the gas-phase abstraction SiHCl3 + GeH3 → SiHCl2 + GeH3Cl by ωB97M-V//ωB97X-D3(BJ) (remark: this method missed its lab check on activation energies) => Δ‡H at 298 K (doublet PES, referenced to separated reactants) 96.9 kJ/mol
Ga-Zn-O in the amorphous phase (Ga:Zn at. ratio 1:5), O atom (bonded to 1 Ga and 3 Zn; 3.02 Å from the defect) at interstitial H (charge -1; as a hydroxyl; nearest metals Zn at 2.4 Å, Zn at 2.4 Å, Zn at 2.5 Å, Ga at 2.6 Å and Zn at 2.8 Å) by r²SCAN (remark: such values missed their lab check; a learned potential made the glass; metals trap two of the electrons, and in HSE06 such forms are almost never as stable as charge +1) => ¹⁷O quadrupole coupling C_Q (eQV_zz/h) 4.84 MHz, EFG tensor asymmetry 0.44
H interstitial near the amorphous ZrO₂/amorphous Al₂O₃ interface, z = 5.8 Å into a-ZrO₂ (z = 0 at interface 2), nearest bonded atoms 1 O at q = +1 and 2 Zr at q = -1 by TASK (remark: one site in one model; a metastable level in HSE06; the glass itself may hold the carrier; the H stays a proton, with its electrons on the stack's own atoms; its depth differs with its charge; the same calculation in HSE06 missed its lab check) => Et − Ev (+1/0), a-ZrO₂ 4.43 eV
free-standing (110) slab of monoclinic (P21/c) Hf₀.₅Zr₀.₅O₂ with 8 cation layers, alternating Hf/Zr planes, 3 extra O in peroxide form per face per 38 Å² cell by r2SCAN+rVV10 (remark: not checked against measurements) => mean bond length in cation plane 7 from the higher-E_vac surface 2.161 Å, mean bond length in cation plane 8 from the higher-E_vac surface 2.100 Å
La/Ta co-doped tetragonal Hf₀.₅Zr₀.₅O₂ (P42/nmc) with 6.25% La and 6.25% Ta on the cation sites, lattice-matched to the polar phase's (001) plane under +2% biaxial strain, own minimum-energy orientation, cation disorder from a single Hf₁₄Zr₁₄La₂Ta₂O₆₄ SQS by LDA (remark: not checked against measurements; the tetragonal cell is distorted, and is tetragonal only on average) => shortest lattice parameter of the pseudocubic cell 5.110 Å, intermediate pseudocubic lattice parameter 5.135 Å, maximum pseudocubic lattice parameter 5.320 Å
rutile TiO₂ with 2 Ti replaced by La and 2 interstitial lithium in a supercell of 8 formula units, lowest-energy configuration in the search, zero-stress geometry, symmetry P1, a ≤ b along the parent rutile axes by PBEsol on r2SCAN+rVV10 geometries (remark: not checked against measurements; the rutile cell is partly reconstructed) => ⟨Z*aa⟩ of Ti 4.66 e, mean Born charge of titanium in the b direction 4.46 e, avg. Ti Born effective charge (BEC, cc component) 4.85 e, ⟨Z*aa⟩ of La 4.50 e, mean Born charge of lanthanum in the b direction 4.47 e, avg. La Born effective charge (BEC, cc component) 4.69 e
aqueous-phase Si–H scission by NH₂O⁻ in the SiH₂(SiH₃)-H cluster model of Si, with 3 extra explicit water molecules and 1 M etchant, via an associative route by r2SCAN-D4/SMD//B3LYP-D4 (remark: this method missed its lab check) => largest free energy barrier at 25 °C measured from the reactants or any preceding minimum 57.4 kJ/mol, common logarithm of the transition-state theory (TST) rate per bond per second in 1 molar etchant at 25 °C 2.7
β-ZrF₄(1̄11) slab, ligand transfer F* + TiCl4 → Cl* + TiFCl3, which hands Cl to a top Zr atom (originally bonded to 6 F), lateral cell area of 1.80 nm² by rev-vdW-DF2//r2SCAN+rVV10 (remark: not checked against measurements) => energy of adsorption before the reaction step (negative if bound) -0.33 eV, energy of reaction between the separated reactants and the separated products 0.09 eV, reaction energy with products still adsorbed, relative to the separated reactants -0.29 eV, E_des of the gaseous product 0.37 eV
Ge(100)-(2×1), with one H on each dimer atom, after replacing 4.7 H per nm² by Br, removal of one surface atom as GeBr2(g), 1.28 nm² cell by rev-vdW-DF2//r2SCAN+rVV10 (remark: not checked against measurements; an upper bound) => E_removal (easiest site found, any ligands from the surface) 2.91 eV
A-La₂O₃, aluminum at the lanthanum position adjacent to interstitial hydrogen, charge 0, spin 1/2, about C1 symmetry, nucleus: La with 7 O at 2.33 to 2.80 Å and 1 H at 2.69 Å, with the most spin by DD-PBE0 on HSE06 geometries (remark: this charge is never the stable one; the cell is far too small for this state; the isotropic part lacks core polarization) => isotropic hyperfine constant a_iso of ¹³⁹La 52.1 MHz, anisotropic HF constant b of ¹³⁹La (defined by A∥ = a + 2b) 10.8 MHz
Ir(acac)(CO)₂* → Ir(CO)₂* + acac* on Ir(100), acac: acetylacetonate by r2SCAN+rVV10//rev-vdW-DF2 (remark: this method puts whole depositions too far uphill) => ΔrE for separately adsorbed species -0.63 eV
amorphous In-Ga-Zn-O (In:Ga:Zn = 1:4:1), Ga atom (bonded to 5 O; 3.45 Å from the defect) at an O vacancy holding two H (charge 0; as two H on metals; the missing O was bonded to 1 In, 1 Ga and 1 Zn; nearest metals Ga at 1.7 Å, Zn at 2.1 Å, In at 2.3 Å, Ga at 3.3 Å and Ga at 3.7 Å) by r²SCAN (remark: such values missed their lab check; a learned potential made the glass) => ⁷¹Ga NMR quadrupolar coupling parameter C_Q 8.0 MHz, EFG tensor asymmetry 0.86